DFT results

| Formula | Space group | System | Method | Result |
|---|---|---|---|---|
| WTiC<sub>2</sub> | P31m, No. 157 | titanium-site tantalum (3-fold site), 1 out of 9 | r²SCAN+rVV10 | density of states within about 0.4 eV of the Fermi level 0.415 states/eV per atom |
| RbKPtTe2 | Imm2 | neutral Pt vacancy, 40-atom cell | r2SCAN | net spin moment of the cell 1.999 μB; largest spin moment on one atom 0.234 μB |
| WPt3 | P63/mmc | (0001) surface, 9.2 Å film | HSE06 | work function 5.52 eV |
| CsAcS<sub>2</sub> | R-3m, No. 166 | sulfur-site arsenic, 1 out of 14 | PBEsol | net spin moment of the cell 1 μB; largest spin moment on one atom 0.567 μB |